Computed values

formula & case & theory & remark & energy relative to 0.667 rock-salt SrO + 0.333 rock-salt BaO [meV per formula unit] \\
\hline
(111)-stacked superlattice of SrO and BaO, both in the sodium chloride structure & alternating 2 and 1 cation planes, zero stress & PBEsol & not checked against measurements & 35.3 \\